DFT results

infinite-layer CaCoO2 (P4/mmm, #123), +1% uniaxial strain along [100] by PBE => c lattice constant 3.237 angstrom, density 4.622 g cm⁻³, mean nearest-neighbour distance 2.049 angstrom, shortest O–X distance (X in the first shell) 1.892 angstrom, distance from O to its farthest first-shell neighbor 1.920 angstrom, mean ε_trans -0.330 %